1. amorphous SiO₂ with 4.1 OH/nm², reaction [C2F3O2]* + MoO2Cl2 → Cl* + [C2F3O2]MoO2Cl at a full inhibitor layer of CF3COOH (bound by CF3COOH + OH* → C2O2F3* + H2O; 3.4 per nm²), 1.45 nm² cell, gas at 10 Pa: transition-state theory on optB88-vdW//r²SCAN+rVV10 (remark: not checked against measurements; one patch of a glass that a learned potential made; the slab has a lower form; with estimated vibrations) log10 of the net rate per site in s⁻¹ at 250 °C, for this reaction in the absence of competing ones -12.7, log10 of the net rate per site in s⁻¹ at 400 °C, for this reaction in the absence of competing ones -10.1, log10 of the net rate per site in s⁻¹ at 550 °C, for this reaction in the absence of competing ones -8.4